First-principles data

Calculations on an ultrathin sheet of SnInScF₆ in P3, #143 (1L) with r2SCAN+rVV10 (remark: doubtful) yield a formation energy per atom of -3.0 eV atom⁻¹.
Calculations on ordered MgCu₂Si₀.₅Ge₀.₅S₃Se in Cm, #8 with DFT (PBEsol) yield a formation energy per atom of -0.6 eV atom⁻¹.
With vdW-DF-cx, we obtain for CoY₃Te in P2₁/m, #11 (remark: doubtful: it includes the strain energy of another functional's geometry) a formation energy per atom of -0.7 eV atom⁻¹.
Calculations on PdSrP in Amm2, #38 with DFT (PBEsol) yield a formation energy per atom of -1.0 eV atom⁻¹.
With DFT (PBEsol), we obtain for Al₂La₂SrGe₄ in Cm, #8 a formation energy per atom of -0.6 eV atom⁻¹.
Calculations on InBa₄O in I4₁/a, #88 with mBEEF (remark: doubtful: it includes the strain energy of another functional's geometry) yield a formation energy per atom of -1.1 eV atom⁻¹.
Calculations on ordered Zn₀.₂₅Cd₀.₅Hg₀.₂₅Te in P4̄2m, #111 with DFT (PBEsol) yield a formation energy per atom of -0.3 eV atom⁻¹.
With r2SCAN+D3(BJ), we obtain for GaCu₂RhSc₄ in R3̄m, #166 a formation energy per atom of -0.6 eV atom⁻¹.
Calculations on Fe₂La₃Sb₃O₁₄ in R3̄m, #166 with DFT (r2SCAN) yield a formation energy per atom of -2.4 eV atom⁻¹.
Calculations on GaPbF₅ in C2/c, #15 with hybrid DFT (HSE06) (remark: doubtful: it includes the strain energy of another functional's geometry) yield a formation energy per atom of -2.6 eV atom⁻¹.
Calculations on PbNa₂GeCl₆ in R3, #146 with rVV10 (remark: doubtful: it includes the strain energy of another functional's geometry) yield a formation energy per atom of -1.5 eV atom⁻¹.
With DFT (r2SCAN), we obtain for ordered Zr₂.₅Ti₀.₅GaC in Amm2, #38 a formation energy per atom of -0.8 eV atom⁻¹.
With vdW-DF-cx, we obtain for ordered BeSe₀.₅Te₀.₅ in I4̄2d, #122 (remark: doubtful: it includes the strain energy of another functional's geometry) a formation energy per atom of -0.6 eV atom⁻¹.
With r2SCAN-L, we obtain for Ir₄BaGe₆ in I4̄2m, #121 (remark: doubtful: it includes the strain energy of another functional's geometry) a formation energy per atom of -0.4 eV atom⁻¹.
Experiment gives Si2Te3 (P-31c) a formation enthalpy of -18.3 kcal/mol (mass spectrometry of vapour). With LAK, we obtain for Si₂Te₃ (silicon telluride) in P3̄1m, #162 (remark: doubtful: it includes the strain energy of another functional's geometry) a formation energy per atom of 0.1 eV atom⁻¹.
With r2SCAN+SOC, we obtain for BaAg4Zn4 in I4/m (remark: doubtful: it includes the strain energy of another functional's geometry) a formation energy per atom of -0.1 eV atom⁻¹.